Calculated properties

| Crystal | Case | Functional | Remark | Result |
|---|---|---|---|---|
| gas-phase reaction Co(CH2CHCH2)(CO)3 → Co(CH2CHCH2)(CO)2 + CO | - | optB88-vdW//PBE0-D3(BJ) | the same calculation in ωB97M-V missed its lab check | molar enthalpy of reaction at 298 K 115.1 kJ mol⁻¹ |
| formation of MoH(SiH3O)Cl4 from MoOCl4 and SiH4 via gas-phase addition | - | ωB97M-V//ωB97X-D3(BJ) | not checked against measurements; a species has a lower, rearranged form | enthalpy change from reactants to products at 298 K 0.1 kJ mol⁻¹; Gibbs free energy change for the reaction at 100 °C and 1 bar 48.7 kJ mol⁻¹; Gibbs free energy change for the reaction at 200 °C and 1 bar 62.3 kJ mol⁻¹; Gibbs free energy change for the reaction at 300 °C and 1 bar 75.8 kJ mol⁻¹; Gibbs free energy change for the reaction at 400 °C and 1 bar 89.1 kJ mol⁻¹ |
| gas-phase formation of Al(SiH3)(CH3)2 and H2 from AlH(CH3)2 and SiH4 by silylation | - | ωB97M-V//ωB97X-D3(BJ) | not checked against measurements | enthalpy change from reactants to products at 298 K 17.1 kJ mol⁻¹; Gibbs free energy change for the reaction at 100 °C and 1 bar 19.7 kJ mol⁻¹; Gibbs free energy change for the reaction at 200 °C and 1 bar 20.4 kJ mol⁻¹; Gibbs free energy change for the reaction at 300 °C and 1 bar 20.7 kJ mol⁻¹; Gibbs free energy change for the reaction at 400 °C and 1 bar 20.9 kJ mol⁻¹ |
| gas-phase reaction Rh(iPr-amd)(cod) + H2 → RhH(cod) + HiPr-amd | cod: 1,5-cyclooctadiene, iPr-amd: N,N'-diisopropylacetamidinato | PBE0-D3(BJ) | not checked against measurements | reaction enthalpy change, ΔH_rxn (298 K) 129.6 kJ mol⁻¹; ΔrS(298 K, 1 bar) 92 J/(mol K) |